{"formula": "cubic NpNaFr2Cl6", "sg": "Fm-3m", "xc": "r²SCAN+rVV10", "electron DOS effective mass [m_0]": 23, "conduction-band effective DOS at 300 K [cm⁻³]": 2.7e+21, "energy difference from the first conduction band to the next with the same spin [eV]": 0.00, "separation between the spin-up and spin-down conduction band minima [eV]": 0.82, "hole mass [m_0]": 17, "hole DOS effective mass [m_0]": 16}
{"formula": "monoclinic Al3Ni2La2", "sg": "C2/m", "xc": "r2SCAN", "unscreened free-electron (Drude) plasma energy [eV]": 3.64, "lowest bare plasma energy over all polarisations [eV]": 3.02, "energy of the lowest-lying plasmon [eV]": 13.21, "quasi-static Q_LSPR (−ε_1/ε_2) at 633 nm": 0.00, "solar absorptance of an opaque sample [%]": 40, "VLT (10 nm film) [%]": 24}
{"formula": "monoclinic AuBiS2", "sg": "Cm", "xc": "r²SCAN+rVV10", "ΔE_hull [meV/atom]": 69, "atomization energy per atom [eV/atom]": 3.37, "mass density [g/cm³]": 8.03, "formation energy with SOC [eV/atom]": -0.162}
{"formula": "rhombohedral AgFe3C4O12", "sg": "R32", "xc": "r²SCAN+U", "mass density [g/cm³]": 4.10}
{"formula": "monoclinic Bi2Ni", "sg": "C2/m", "xc": "r2SCAN", "PDOS(E_F) of nickel 3d orbitals per eV per atom of Ni": 0.47, "PDOS(E_F) of bismuth 6s orbitals per eV per atom of Bi": 0.030, "PDOS(E_F) of bismuth 6p orbitals per eV per atom of Bi": 0.39}
{"formula": "orthorhombic Ir2CoW", "sg": "Cmcm", "xc": "r2SCAN", "heat of formation [eV/atom]": -0.2}
{"formula": "CaPdAl11", "sg": "C2/m", "xc": "r2SCAN", "hyperbolic bandwidth [eV]": 0.00, "average interband dielectric loss factor ε″ over the 800–2500 nm band": 83}
{"formula": "monoclinic ScY3La2Te6", "sg": "C2/m", "xc": "r²SCAN+rVV10", "PDOS(E_F) of lanthanum 5d orbitals per eV per atom of La": 0.89, "PDOS(E_F) of lanthanum 4f orbitals per eV per atom of La": 0.24, "PDOS(E_F) of yttrium 4d orbitals per eV per atom of Y": 0.89, "PDOS(E_F) of scandium 3d orbitals per eV per atom of Sc": 1.75, "PDOS(E_F) of tellurium 5s orbitals per eV per atom of Te": 0.008, "PDOS(E_F) of tellurium 5p orbitals per eV per atom of Te": 0.077}
{"formula": "tetragonal PdNi3La2Ge4", "sg": "P-4m2", "xc": "r2SCAN", "unscreened free-electron (Drude) plasma energy [eV]": 4.19, "lowest bare plasma energy over all polarisations [eV]": 2.88, "energy of the lowest-lying plasmon [eV]": 15.15, "solar absorptance of an opaque sample [%]": 44, "VLT (10 nm film) [%]": 33, "hyperbolic bandwidth [eV]": 0.00}
{"formula": "orthorhombic Nb6Ta5Zr", "sg": "Immm", "xc": "r2SCAN", "DOS at the Fermi level [per eV per atom]": 1.44}
{"formula": "monoclinic RhCdLa2O6", "sg": "P2_1/c", "xc": "HSE06", "max abs(m) in Rh atomic spheres [μ_B]": 0.59}
{"formula": "monoclinic Na2VO6P", "sg": "P2_1/c", "xc": "r2SCAN", "shear elastic modulus [GPa]": 14.9, "modulus of elasticity [GPa]": 38.0, "ν": 0.28, "mass density [g/cm³]": 2.76, "bulk modulus B [GPa]": 26.8, "universal anisotropy index A^U": 0.66}